InHf3S6 (space group R-3m, No. 166); r2SCAN+rVV10; magnetization M: 0.00 Bohr magnetons per atom
Cu7Ge2 (space group Im-3m, No. 229); r2SCAN meta-GGA; ρ: 8.85 g/cm³; ΔE vs. competing phases: 55 meV/atom; cohesion energy: 3.83 eV atom⁻¹; density of states at the Fermi energy: 0.26 per eV per atom
MoSeI (space group F-43m, No. 216); r2SCAN+rVV10; V/N: 24.3 A^3/atom
LiBi3SiO7 (space group P63); HSE06 hybrid DFT; ΔH_f: -1.68 eV atom⁻¹
MgSeO4 (space group Cmcm); r2SCAN meta-GGA; degree of elongation of the equilibrium particle shape: 1.01; equilibrium morphology flatness: 1.33; relative area of the most exposed facet family in the Wulff construction: 42 %; weighted surface energy of the Wulff shape: 0.61 J m-2; E_form (5 nm NP): -1.507 eV atom⁻¹; particle sphericity from the Wulff construction: 0.91
ZrAlSi (111) surface (space group Cmcm, No. 63); r2SCAN meta-GGA; electron work function: 4.06 eV
KInO2 (space group R-3m, No. 166); DD-r2SCANH with spin-orbit coupling; E_g^dir − E_g (DD-r2SCANH): 0.15 eV
CoTaN2 (space group R-3m, No. 166); r2SCAN meta-GGA; magnetization M: 0.51 Bohr magnetons per atom
TlIn3O3(OH)5F (space group Pmn21, No. 31); HSE06+D3; calculated min. direct gap: 2.32 eV; calculated E_g (with SOC): 2.31 eV; ρ: 6.48 g/cm³; ΔE vs. competing phases: 13 meV/atom
CaMgZnP2 (001) surface (space group P2/m, No. 10); r2SCAN meta-GGA; γ_surf: 0.67 J m-2
Pd4PtCu4Zn (space group R3m); HSE06+D3; ΔH_f: -0.33 eV atom⁻¹
TlCo2PtO6 (space group Cmcm, No. 63); r2SCAN meta-GGA; modulus of rigidity (G): 33 GPa; Young's modulus: 85 GPa